DFT results

GaPO3ClF (space group P3, trigonal); BSE on r2SCAN; X-ray linear dichroism (XLD) at the fluorine K edge 4.39 Mb; energy of the first F K-edge peak below the conduction band minimum (BSE) 2.4 eV
NOF3 (space group P-3m1, trigonal); BSE on r2SCAN; X-ray linear dichroism (XLD) at the fluorine K edge 3.35 Mb; energy of the first F K-edge peak below the conduction band minimum (BSE) 7.1 eV